DFT results

Li3PS3Se (space group Amm2, no. 38) | MACE-MPA-0+D3(BJ) (machine-learned potential) | G_Hill 11.96 GPa | modulus of elasticity (Hill average) 32.21 GPa | maximum zone-centre phonon frequency ω_max of the modelled cell 522.0 1/cm | E − E(Cm ordering) 2.342 meV/atom
In3GaSe3S (space group P3m1) | PET-OMat-S+D3(BJ) (machine-learned potential) | G_Hill 15.46 GPa | modulus of elasticity (Hill average) 39.47 GPa | elastic stiffness c11 71.53 GPa | elastic stiffness c12 23.27 GPa | elastic stiffness c13 12.04 GPa | elastic stiffness c33 41.07 GPa
HgCd3S3Se (space group P3m1) | r²SCAN | G_Hill 15.66 GPa | modulus of elasticity (Hill average) 43.09 GPa | elastic stiffness c11 80.10 GPa | elastic stiffness c12 49.88 GPa | elastic stiffness c13 42.52 GPa
platinum disulphide (PtS2) (space group P-3m1, no. 164) | LDA | G_Hill 62.41 GPa | modulus of elasticity (Hill average) 150.8 GPa | elastic stiffness c11 264.4 GPa | elastic stiffness c12 81.76 GPa | elastic stiffness c13 48.54 GPa | elastic stiffness c33 69.28 GPa